1. Mg-Ga compound Mg3Ga (P63/mmc): r2SCAN resistivity–mean free path product along the worst axis 10.6 ×10⁻¹⁶ Ω m²
2. Ca6SnGe2 (calcium tin germanide) (Immm): r2SCAN net magnetic moment μ 0.2 Bohr magnetons per atom
3. SrNi6P2 (strontium nickel phosphide) (Cmmm): r2SCAN net magnetic moment μ 0.2 Bohr magnetons per atom
4. Rb4HgAs2 (rubidium mercury arsenide) (R-3m): r²SCAN+rVV10 rigidity modulus 6.8 GPa, elastic modulus 17.9 GPa, lateral contraction ratio ν 0.31, theoretical density 3.95 g/cc, bulk modulus 15.6 GPa, universal elastic anisotropy (A_U) 1.1
5. Mg2MnGaN4 (magnesium manganese gallium nitride) (Pmn21): r2SCAN VBM offset between the two spin channels 1.25 eV, CBM offset between the two spin channels 0.75 eV
6. Hf-Au-Zn compound HfAuZn2 (F-43m): r2SCAN V/N 17 Å3/atom
7. Ag3Mg2SbO6 (P3112): r²SCAN shifted to the HSE06 gap refractive index n (λ → ∞) 2.14, ε_inf 4.58, refractive index at 589 nm 2.23, birefringence Δn at long wavelengths 0.076, Δn at 589 nm 0.106, photon energy at which the direct absorption coefficient reaches 1 μm⁻¹ 3.79 eV
8. Mo3Cr3B4 (molybdenum chromium boride) (Amm2): r2SCAN rigidity modulus 184 GPa, elastic modulus 445 GPa, lateral contraction ratio ν 0.21, theoretical density 7.90 g/cc, bulk modulus 251 GPa, universal elastic anisotropy (A_U) 0.31
9. CrGeON (P4/mmm): r2SCAN zz component of the Cr electric-field-gradient tensor in its principal axis system 1.98 ×10²¹ V/m², η_Q(Cr) 0.00, absolute value of eQV_zz/h at the chromium nucleus 7.18 MHz, highest-frequency Cr NQR line 3.59 MHz, zz component of the Ge electric-field-gradient tensor in its principal axis system 6.89 ×10²¹ V/m², η_Q(Ge) 0.00
10. Ca2Rh4ZnGe3 (calcium rhodium zinc germanide) (P-4m2): r2SCAN CIE 1976 lightness 80, a* 1, yellowness (b*) 4, C* 4
11. YbPtAs (ytterbium platinum arsenide) (P63/mmc): r2SCAN theoretical density 12 g/cc
12. La2AuGa7 (P-4m2): r2SCAN bare plasma frequency ω_pl 2.77 eV, rms electron group velocity at E_F 6.05 ×10⁵ m/s, figure of merit ρ_0λ 42.1 ×10⁻¹⁶ Ω m², plasma frequency along the direction where it is lowest 1.65 eV, ω_p,max 3.19 eV, resistivity × MFP along the best axis 33.4 ×10⁻¹⁶ Ω m²
13. La-In compound La3In7 (Cmmm): r2SCAN elastic stiffness C44 27.6 GPa, elastic stiffness C55 37.5 GPa, elastic stiffness C66 24.6 GPa
14. Mg-Hf-Pd compound Mg2HfPd3 (Cmmm): r2SCAN real part of the relative permittivity at 633 nm -6.8, imaginary dielectric function ε_2(633 nm) 9.0
15. CaCoCmO4 (I4mm): r²SCAN+U enthalpy of formation -2.7 eV/atom
16. LiLa2ReO6 (P21/c): r2SCAN zz component of the Li electric-field-gradient tensor in its principal axis system 0.068 ×10²¹ V/m², η_Q(Li) 0.22, absolute value of eQV_zz/h at the lithium nucleus 0.066 MHz, highest-frequency Li NQR line 0.033 MHz, zz component of the La electric-field-gradient tensor in its principal axis system -9.40 ×10²¹ V/m², η_Q(La) 0.61